{"compound": "Ta5Bi", "space_group": "Cmmm", "method": "PET-MAD-S 1.6 (machine-learned potential)", "arithmetic mean of the Voigt and Reuss shear moduli [GPa]": 53.83, "Young's modulus (Voigt–Reuss–Hill average) [GPa]": 145.4, "ν (Hill average)": 0.350, "polycrystalline P-wave velocity [km/s]": 3.779, "transverse sound velocity vt of the polycrystalline aggregate [km/s]": 1.814, "elastic Debye temperature θD [K]": 228.2}
{"compound": "In3Al2P5", "space_group": "C2/m", "method": "PET-OMat-S (machine-learned potential)", "arithmetic mean of the Voigt and Reuss shear moduli [GPa]": 38.55, "Young's modulus (Voigt–Reuss–Hill average) [GPa]": 99.75, "ν (Hill average)": 0.294, "polycrystalline P-wave velocity [km/s]": 5.244, "transverse sound velocity vt of the polycrystalline aggregate [km/s]": 2.834, "elastic Debye temperature θD [K]": 352.1}